DFT results

According to PET-MAD-S 1.6 (machine-learned potential), Cs₂NaCdF₆ (Fm3̄m, no. 225) (+2.4% biaxial strain in the (001) plane) has a strain energy per atom of 3.464 meV/atom and an average in-plane stress (tensile positive) of 1.322 GPa.
At the r²SCAN level, chalcopyrite MgSiP2 (I-42d) (-1% uniaxial strain along [110]) shows a strain energy per atom of 0.567 meV/atom and a uniaxial normal stress (compression negative) of -0.874 GPa.
At the rev-vdW-DF2 level, Sb₂Se₂Te (R3̄m, no. 166) (-3% uniaxial strain along [0001]) shows a strain energy per atom of 2.845 meV/atom and a uniaxial normal stress (compression negative) of -1.047 GPa.
At the r²SCAN level, LaY₃Pd₄O₁₀ (Pm, no. 6) (+1.2% biaxial strain in the (001) plane) shows a strain energy per atom of 2.643 meV/atom and an average in-plane stress (tensile positive) of 2.677 GPa.
According to optB88-vdW, LiGaSeS (I2₁2₁2₁, no. 24) (+1.5% biaxial strain in the (001) plane) has a strain energy per atom of 1.207 meV/atom and an average in-plane stress (tensile positive) of 0.596 GPa.
At the PBEsol level, Si (Ia-3) (+1% biaxial strain in the (110) plane) shows a strain energy per atom of 2.188 meV/atom and an average in-plane stress (tensile positive) of 1.986 GPa.
According to SCAN+rVV10, NaIn₂I₃ (Immm, no. 71) (-4.5% biaxial strain in the (010) plane, other dimensions held) has a strain energy per atom of 28.35 meV/atom and an average in-plane stress (tensile positive) of -3.054 GPa.
According to PBEsol, rhombohedral GeTe (+0.5% uniaxial strain along [1-100]) has a strain energy per atom of 0.155 meV/atom and a uniaxial normal stress (compression negative) of 0.378 GPa.
According to PBEsol, MgZn₂N₂ (P3̄m1, no. 164) (-1% biaxial strain in the (0001) plane) has a strain energy per atom of 2.382 meV/atom and an average in-plane stress (tensile positive) of -2.975 GPa.
At the LDA level, rock-salt SnTe (Fm-3m) (-1.5% uniaxial strain along [001]) shows a strain energy per atom of 3.420 meV/atom and a uniaxial normal stress (compression negative) of -2.479 GPa.
According to r²SCAN, NaScBi₂O₆ (R3, no. 146) (-1.5% biaxial strain in the (0001) plane) has a strain energy per atom of 4.350 meV/atom and an average in-plane stress (tensile positive) of -3.341 GPa.
According to r²SCAN, Ca4N2ClI (R-3m) (+2.4% biaxial strain in the (11-20) plane) has a strain energy per atom of 9.083 meV/atom and an average in-plane stress (tensile positive) of 2.784 GPa.
At the r²SCAN level, rock salt BaTe (Fm3̄m, no. 225) (+1.5% biaxial strain in the (001) plane) shows a strain energy per atom of 4.328 meV/atom and an average in-plane stress (tensile positive) of 1.086 GPa.
At the r²SCAN level, m-HfO₂ (+3% shear strain between [100] and [010]) shows a strain energy per atom of 4.593 meV/atom and a shear stress component of 4.244 GPa.
At the r2SCAN+SOC level, wolframite-type InVO₄ (P2/c, no. 13) (-1.5% biaxial strain in the (100) plane) shows a strain energy per atom of 4.062 meV/atom and an average in-plane stress (tensile positive) of -3.999 GPa.
At the PBEsol level, LaAuO₂ (R3̄m, no. 166) (+1.5% biaxial strain in the (0001) plane) shows a strain energy per atom of 3.877 meV/atom and an average in-plane stress (tensile positive) of 2.323 GPa.
According to r²SCAN, ordered CuGaSe₁.₅Te₀.₅ (C2, no. 5) (+2.4% shear strain between [100] and [010]) has a strain energy per atom of 1.752 meV/atom and a shear stress component of 1.012 GPa.
According to r²SCAN, FrKI2 (R-3m) (-3% biaxial strain in the (0001) plane) has a strain energy per atom of 3.767 meV/atom and an average in-plane stress (tensile positive) of -0.387 GPa.
According to rigid-ion Morse (force field), rutile GeO2 (P42/mnm) (+1% uniaxial strain along [110]) has a strain energy per atom of 1.244 meV/atom and a uniaxial normal stress (compression negative) of 4.187 GPa.
According to rev-vdW-DF2, NaZnSeH (R3̄m, no. 166) (-0.75% biaxial strain in the (11-20) plane) has a strain energy per atom of 0.408 meV/atom and an average in-plane stress (tensile positive) of -0.470 GPa.
According to PBEsol+D3(BJ), wurtzite GaP (+2.4% biaxial strain in the (10-10) plane) has a strain energy per atom of 12.91 meV/atom and an average in-plane stress (tensile positive) of 4.202 GPa.
According to PBEsol, GaAl₂As₂Sb (Imm2, no. 44) (+1.2% biaxial strain in the (010) plane) has a strain energy per atom of 2.876 meV/atom and an average in-plane stress (tensile positive) of 1.578 GPa.
According to GFN1-xTB (tight binding), InGa₂P₃ (I4̄m2, no. 119) (+1.2% biaxial strain in the (001) plane) has a strain energy per atom of 2.045 meV/atom and an average in-plane stress (tensile positive) of 1.150 GPa.
According to r²SCAN, CuPS3 (P42/mnm) (+3.6% uniaxial strain along [001]) has a strain energy per atom of 5.008 meV/atom and a uniaxial normal stress (compression negative) of 2.214 GPa.
At the PET-OMAD-S (machine-learned potential) level, anticotunnite Li₂O (+2.4% biaxial strain in the (001) plane) shows a strain energy per atom of 4.540 meV/atom and an average in-plane stress (tensile positive) of 3.784 GPa.
At the r²SCAN level, MgZnSeTe (R3m) (+1.6% biaxial strain in the (0001) plane) shows a strain energy per atom of 4.212 meV/atom and an average in-plane stress (tensile positive) of 1.536 GPa.
According to GFN1-xTB (tight binding), Pb4SnTe5 (R-3m) (-3% biaxial strain in the (0001) plane) has a strain energy per atom of 11.51 meV/atom and an average in-plane stress (tensile positive) of -2.033 GPa.
At the r2SCAN+rVV10 level, Li₂TaBiO₆ (R3, no. 146) (+1.5% biaxial strain in the (0001) plane, other dimensions held) shows a strain energy per atom of 4.252 meV/atom and an average in-plane stress (tensile positive) of 4.045 GPa.
At the PET-OMat-S (machine-learned potential) level, chalcostibite CuSbS2 (Pnma) (-1% uniaxial strain along [001]) shows a strain energy per atom of 0.360 meV/atom and a uniaxial normal stress (compression negative) of -0.538 GPa.
According to PET-OMat-S (machine-learned potential), B3 BeSe (+1.5% shear strain between [001] and [110]) has a strain energy per atom of 0.774 meV/atom and a shear stress component of 0.974 GPa.
At the PBEsol+D3(BJ) level, InSbS₃ (Cmc2₁, no. 36) (+2.4% uniaxial strain along [010], other dimensions held) shows a strain energy per atom of 2.764 meV/atom and a uniaxial normal stress (compression negative) of 1.517 GPa.
According to SCAN+rVV10, Hg2STe (P-4m2) (+1% biaxial strain in the (001) plane) has a strain energy per atom of 0.922 meV/atom and an average in-plane stress (tensile positive) of 0.503 GPa.